At the r2SCAN+rVV10 level, Zn/Ti co-substituted GaN in the layered hexagonal phase, kept flat, with cation-site fractions of 8.33% and 8.33%, respectively (on a wurtzite-phase (0001) template at 0% epitaxial strain, single quasirandom Ga₄₀Zn₄Ti₄N₄₈ supercell) shows an average QTAIM atomic charge of Ga of 1.70 e, an average QTAIM atomic charge of Zn of 1.12 e, an average QTAIM atomic charge of Ti of 2.06 e and an average QTAIM atomic charge of N of -1.68 e.
According to r2SCAN+rVV10, Sr/Hf co-substituted GaN in the layered hexagonal phase, kept flat, with cation-site fractions of 8.33% and 8.33%, respectively (fully relaxed Ga₄₀Sr₄Hf₄N₄₈ supercell, one special quasi-random structure) has an average QTAIM atomic charge of Ga of 1.66 e, an average QTAIM atomic charge of Sr of 1.41 e, an average QTAIM atomic charge of Hf of 2.39 e and an average QTAIM atomic charge of N of -1.70 e.